Crystal  Space group  Method  Volume [Å³ per atom]
Zr-Ag-Zn compound ZrAgZn  P6_3/mmc  DFT (r2SCAN)  18